Simulation summary

compound, symmetry, system, theory, remark, result
gaseous WSF2, -, name: difluorosulfidotungsten, binary-encounter-Bethe (BEB) theory on G0W0 levels//ωB97X-D3(BJ), not checked against measurements, total electron-impact ionization cross section at 70 eV 10.8 Å²; total electron-impact ionization cross section at 100 eV 10.7 Å²; total electron-impact ionization cross section at 200 eV 8.76 Å²; total electron-impact ionization cross section at 500 eV 5.33 Å²; total electron-impact ionization cross section at 1000 eV 3.29 Å²
Ta, "Im-3m, cubic", "randomly distributed substitutional Ti on Ta sites, 25.0 per 100 lattice sites", PBEsol, -, density of states at the Fermi level 1.6 states/(eV atom)
amorphous SiO2 with 4.1 OH/nm², -, "reaction O-H* + O-Cu(acac)* → (O)2Cu* + Hacac (later ligand exchange; following O-H* + Cu(acac)2 → O-Cu(acac)* + Hacac; the grafted Cu is bonded to one O and one OH of the surface), 1.45 nm² cell", transition-state theory on r2SCAN+rVV10, this method missed its lab check on barriers; may be largely strain; one patch of a glass that a learned potential made; the products lie above the transition state, log10 of the rate constant of crossing the barrier in s⁻¹ (100 °C) 2.3; log10 of the rate constant of crossing the barrier in s⁻¹ (200 °C) 4.4; log10 of the rate constant of crossing the barrier in s⁻¹ (300 °C) 5.7; log10 of the rate constant of crossing the barrier in s⁻¹ (400 °C) 6.6
4H-SiC, -, "magnesium-on-silicon substitution complexed with a beryllium-on-silicon substitution, in its lowest form at each charge", r²SCAN, the spin is unsure; its two charges lie on unlike sites or axes; not checked against measurements, transition level above valence band (-1/-2) 0.86 eV; pressure coefficient of the transition level's height above the valence band (-1/-2) 3 meV/GPa; pressure coefficient of the transition level's depth below the conduction band (-1/-2) -1 meV/GPa
RuSi, "Pm-3m, cubic", "in compression along [111], other stresses relaxed", r²SCAN, past the first instability in r2SCAN, true compressive stress (at 24% compressive strain) 301.6 GPa; true compressive stress (at 26% compressive strain) 354.4 GPa; true compressive stress (at 28% compressive strain) 413.9 GPa; true compressive stress (at 30% compressive strain) 480.6 GPa
CCF2 adsorbed on the Ir(100) surface, -, -, rev-vdW-DF2, this method missed its lab check, "formation energy (against CH4(g), HF(g) and H2(g)) 2.86 eV"
α-Al2O3, -, "hafnium-on-aluminum substitution complexed with a fluorine-on-oxygen substitution, charge -1, spin 1/2, about C1 symmetry, nucleus: Al with 1 F at 1.76 Å and 5 O at 1.93 to 2.01 Å, 3.01 Å from the atom with the most spin", HSE06, the isotropic part lacks core polarization, isotropic ²⁷Al hyperfine coupling a 67.2 MHz; axial ²⁷Al hyperfine coupling b (A∥ = a + 2b) 6.04 MHz
a-In–Ga–Zn–O with cation ratio In:Ga:Zn = 3:2:1, -, "O atom (bonded to 2 In and 1 Ga at 1.81 to 2.13 Å), defect-free, quenched sample 4", LAK on r2SCAN geometries, such values missed their lab check; a learned potential made the glass, quadrupole coupling C_Q of ¹⁷O 5.00 MHz
2H-phase WSe2 (P63/mmc) with 4.17% Ti-for-W substitution (dopant concentration 6.7×10²⁰ cm⁻³), -, "bulk layered crystal, periodic array of neutral dopants, at the undoped r2SCAN+rVV10 lattice, no spin-orbit coupling", r2SCAN on r2SCAN+rVV10 geometries, not checked against measurements, magnetic moment per dopant 0.57 μB; magnetic moment on Ti 0.10 μB; magnetic moment on Ti's neighbors 0.02 μB
chlorine-doped InAs (F-43m) with a dopant concentration of 5.6×10²⁰ atoms/cm³ (3.12% of the arsenic replaced), -, "periodic array of neutral dopants, at the undoped r2SCAN+rVV10 lattice, site symmetry mm2, no spin-orbit coupling", LAK on r2SCAN geometries, not checked against measurements; the host is distorted throughout the cell, "band velocity relative to the undoped band's (corrected for the array's band folding, conduction band, at the level that one electron per dopant would reach) 0.80; spectral weight kept by the unfolded band (conduction band, at the level that one electron per dopant would reach) 71 %; share of the band on Cl (conduction band, at the level that one electron per dopant would reach) 0.5 %; share of the band on the replaced atom before doping (conduction band, at the level that one electron per dopant would reach) 1.1 %"
GaN, -, "lithium-on-gallium substitution complexed with a germanium-on-gallium substitution, charge 0, spin 1/2, about Cs symmetry, nucleus: Ga with 4 N at 1.93 to 1.96 Å, 1.94 Å from the atom with the most spin, mean of 2 alike", DD-PBE0 on HSE06 geometries, -, quadrupole coupling eQVzz/h of ⁶⁹Ga 15.3 MHz; net spin on the atom (in its Voronoi cell) -0.005 electrons
amorphous indium zinc oxide with an atomic In:Zn ratio of 1:1, -, "O atom (bonded to 4 Zn; to 3 Zn without the defect; 2.62 Å from the defect) at an O vacancy with one H 2.2 Å away (charge -1; as H on metal; the missing O was bonded to 2 In and 1 Zn; the metals nearest to the vacant site are Zn at 1.7 Å, In at 1.7 Å, In at 1.9 Å, Zn at 3.1 Å and Zn at 3.5 Å)", r²SCAN, "not checked against measurements; a learned potential made the glass; it may ionize in a larger cell; metals trap two of the electrons, and in HSE06 such forms are almost never as stable as charge +1; without the cell's charged background, about 0.2 eV higher per unit of positive charge; with the core hole its sign may differ", initial-state O 1s binding-energy shift (relative to its element's mean in the defect-free film) -0.38 eV; initial-state O 1s binding-energy shift (relative to the same atom without the defect) -0.03 eV
atomic I adsorbed on Ru(0001) precovered with 1.3 cod per nm², -, "1.59 nm² cell, cod: 1,5-cyclooctadiene", rev-vdW-DF2, this method missed its lab check on clean surfaces; the clean surface's cell may differ in width, change in adsorption energy from the clean surface (positive if weaker) 0.06 eV
gaseous Ni(tmeda)(OOH)Cl, -, tmeda: tetramethylethylenediamine, PBE0-D3(BJ)//ωB97X-D3(BJ), -, energy of the singlet relative to the triplet 36.8 kJ/mol
β-Si3N4, -, "carbon-on-silicon substitution, net spin 0 μB at charge 0 and 1 μB at charge -1", HSE06, one charge is never the lowest (negative U), transition level above valence band (0/-1) 4.30 eV; transition level below conduction band (0/-1) 1.47 eV
reaction Sc(acac)3(g) + 11/2 Si2Cl6(g) + 1/2 H2(g) → ScSi(s) + 10 SiCl2(g) + 9/2 C2H2(g) + 6 CO(g) + 13 HCl(g), -, acac: acetylacetonate, optB88-vdW//rev-vdW-DF2, "this method missed its lab check, putting depositions too far uphill", electronic reaction energy 48.98 eV; reaction free energy with each gas at 1 bar (200 °C) 26.37 eV; reaction free energy with each gas at 1 bar (300 °C) 22.24 eV; reaction free energy with each gas at 1 bar (400 °C) 18.13 eV
H-decorated O vacancy near the interface of amorphous ZrO2 on amorphous Al2O3, -, 1.9 Å into the amorphous Al2O3 from interface 1, r²SCAN, one site in one model; shallow levels aren't counted; the passivant doesn't stay bonded at the defect; includes a wider rearrangement of the stack, stable charge with the Fermi level at the VBM of amorphous ZrO2 3 e; stable charge with the Fermi level at the CBM of amorphous ZrO2 1 e
lone Al adatom on an Ag-doped Al(111) surface (1/4 of top-layer sites substituted), -, -, transition-state theory on PBEsol with r2SCAN+rVV10's prefactor, not checked against measurements; the added element's arrangement is assumed, rate per path of hopping in the easiest direction (25 °C) 6.9e+09 s⁻¹; rate per path of hopping in the easiest direction (100 °C) 2.6e+10 s⁻¹; rate per path of hopping in the easiest direction (250 °C) 1.1e+11 s⁻¹
baddeleyite-type HfO2, -, "hydrogen interstitial complexed with an yttrium-on-hafnium substitution, net spin 1 μB at charge +1 and 0 μB at charge 0", DD-r2SCAN, the host also self-traps holes; such values missed their lab check, vertical photoionization energy (hole release from charge +1) 2.17 eV
m-phase HfO2(001) contacted on both sides by TaN(001), -, N atom (bonded to 1 Al at 1.86 Å and 3 Ta at 2.11 to 2.34 Å; bonded to the added Al; in the electrode's outer plane) at Al on Ta's site (0.3 Å outside the electrode's outer plane) in a stack, PBEsol ΔSCF on r2SCAN geometries, "atoms' shifts narrowly missed their lab check; one small model of the interface; the stack has a lower, rebuilt form; includes a wider rearrangement of the stack", "core-level N 1s binding energy (from the Fermi level, calibrated to one measured line) 396.94 eV; core-level N 1s binding-energy shift (relative to the mean line inside the electrode without the defect) -1.07 eV; initial-state part of the N 1s shift (relative to the mean line inside the electrode without the defect) -1.23 eV; final-state (screening) part of the N 1s shift (relative to the mean line inside the electrode without the defect) 0.16 eV"
Si(OEt)4 adsorbed on bare Ti(0001), -, "coverage 0.84 per nm², intact", r2SCAN+rVV10, "the slab's magnetism is unchecked; the slab's magnetism is probably much exaggerated; at best metastable, as a reacted form is lower in r2SCAN+rVV10", deformation energy of the surface 0.53 eV; deformation energy of the adsorbate 2.22 eV; interaction energy of the deformed adsorbate and surface -5.00 eV; nonlocal dispersion term of the adsorption energy -0.81 eV
TaSi2, "P6222, hexagonal", yttrium-on-tantalum substitution, r²SCAN, not checked against measurements, solution energy (against bulk Y and bulk Ta) 1.66 eV
adlayer of NO on Al/Cu-terminated η2-CuAl(001) (axes b < c < a), -, 1.23 nm² cell, r2SCAN+rVV10//rev-vdW-DF2, not checked against measurements; the surface itself rearranges; at best metastable in rev-vdW-DF2, mean adsorption energy per adsorbate (negative if bound) (5.7 per nm²) -2.66 eV
interstitial Rh in amorphous Ga2O3, -, "charge 0, mean over cells' lowest sites", PBEsol on r2SCAN geometries, not checked against measurements; a learned potential made the glass; charge or spin leaves the guest in some cells; this method may prefer other sites, solution energy (against bulk Rh) 1.92 eV; solution energy (against a free Rh atom) -4.76 eV
amorphous gallium zinc oxide with an atomic Ga:Zn ratio of 1:2, -, "H atom (of a hydroxyl; nearest O at 0.983 and 2.09 Å; its O has Ga at 1.94 Å (which has 4 O), Zn at 2.04 Å (4 O), Zn at 2.10 Å (4 O)) at interstitial H (charge -1; as a hydroxyl; nearest metals Ga at 2.3 Å, Zn at 2.4 Å, Zn at 2.6 Å, Zn at 2.7 Å and Zn at 3.0 Å)", LAK on r2SCAN geometries, "such values missed their lab check, which had only other elements; a learned potential made the glass; metals trap two of the electrons, and in HSE06 such forms are almost never as stable as charge +1; includes a lasting rearrangement of the glass", quadrupole coupling C_Q of ²H 0.248 MHz; field-gradient asymmetry η 0.02
amorphous indium zinc oxide with an atomic In:Zn ratio of 1:2, -, "Zn atom (bonded to 4 O at 1.92 to 2.06 Å), defect-free, quenched sample 5", LAK on r2SCAN geometries, such values missed their lab check; a learned potential made the glass, quadrupole coupling C_Q of ⁶⁷Zn 21.7 MHz
Ru(C2H5)Cl3 adsorbate on the Al/Ru-terminated RuAl(110) facet, -, -, r2SCAN+rVV10//rev-vdW-DF2, the same calculation in rev-vdW-DF2 missed its lab check; the slab's lower magnetic state isn't used, "formation energy (against Ru(s), CH4(g), HCl(g) and H2(g)) -2.16 eV"
argutite (GeO2), -, "scandium-on-germanium substitution, net spin 1 μB at charge 0 and 0 μB at charge -1", DD-r2SCAN, such values missed their lab check, "effective phonon energy (charge 0, along the 0/-1 configuration coordinate) 40 meV; relaxation energy (charge -1, from the geometry of charge 0) 1.47 eV; Huang Rhys factor (charge -1, from the geometry of charge 0) 29; effective phonon energy (charge -1, along the 0/-1 configuration coordinate) 45 meV; emission width at 0 K (electron capture at charge 0) 0.66 eV"
Ag, "Fm-3m, cubic", "iron diffusion via vacancies, on Ag's site, paired with a vacancy of Ag", r²SCAN, -, Bader charge of Fe (at the transition state) 0.55 e; magnetic moment of Fe (at the transition state) 3.24 μB; relaxation volume (at the transition state) -5.7 Å³; shortest Fe-Ag distance (at the transition state) 2.61 Å
amorphous In-Ga oxide (In:Ga = 2:1), -, "In atom (bonded to 6 O; 3.14 Å from the defect) at interstitial H (charge +1; as a hydroxyl; nearest metals Ga at 2.5 Å, In at 2.7 Å, In at 2.8 Å, Ga at 3.1 Å and In at 3.1 Å)", HSE06 on r2SCAN geometries, "such values missed their lab check, which had only other elements; a learned potential made the glass; includes a lasting rearrangement of the glass", quadrupole coupling C_Q of ¹¹⁵In 330 MHz
Co(CH2CHCH2)(CO)3* → Co(CO)3* + CH2CHCH2* on Si-terminated CoSi2(111) with 5.4 CH3 nm⁻² preadsorbed, -, 1.49 nm² cell, r2SCAN+rVV10//rev-vdW-DF2, "the same calculation in rev-vdW-DF2 missed its lab check on clean surfaces' barriers; the barrier may be far too high, as the path may not begin at the reactant's lowest pose; the surface itself rearranges; a lower path may have been missed", energy of the transition state relative to the gas-phase reactant 0.29 eV
Pca2₁ HfO2 with Ca on 6.25% and W on 6.25% of the cation sites, -, "stress-free, one quasi-random Hf28Ca2W2O64 cell", r2SCAN+rVV10, -, mean Bader charge of Ca 1.58 e; mean Bader charge of Hf 2.73 e; mean Bader charge of W 3.14 e; mean Bader charge of O -1.34 e